copper(II) fluoride (CuF₂) (I4/mmm) / PBEsol+DMFT (remark: not the ground state) / largest lasting moment of a d shell in the paramagnet 0.975 μB / largest instantaneous moment of a d shell 0.988 μB